Computed values

diffusion of the interstitial N along the coincidence interface of tetragonal MoSi2(110) with Ta-terminated WC-type TaN(0001), matched at 4:9 surface cells, rotated by 0.1°, TaN strained by 2.8% and 2.5%
functional: DFT-PBEsol
remark: the same calculation in r2SCAN missed its lab check; an idealized interface
segregation energy referenced to the identical defect in bulk MoSi2 (negative values favor segregation): -4.14 eV

the gas-phase ligand exchange Cu(acac)2 + SiH(CH3)3 → CuH(acac) + Si(CH3)3(OC(CH3)(CHC(CH3)(O))), acac: acetylacetonate
functional: ωB97X-D3(BJ)
entropy change from separated reactants to the transition state on the doublet potential energy surface at 298 K and 1 bar: -177.0 J/(mol K)
ZPE correction to the doublet barrier height measured from the isolated reactants: 2.8 kJ/mol

one O2 molecule on free-standing graphene with a divacancy
functional: HSE06-D3(BJ) on r2SCAN+rVV10 geometries
remark: r2SCAN+rVV10 missed its lab check on the few such cases measured; bonds of the sheet break open; one such state, which may not be the lowest
energy of the dissociated, chemisorbed fragments relative to the free molecule: -8.45 eV

InGaZnO4 (space group R3m) with 6.25% Ta substitution on the Zn sublattice (7.7×10²⁰ cm⁻³), crystal with Ga and Zn in separate layers, periodic array of neutral dopants, at the undoped r2SCAN lattice, site symmetry m, no spin-orbit coupling
functional: DFT-r2SCAN
remark: not checked against measurements
Fermi energy E_F above the conduction-band minimum (CBM): 1.699 eV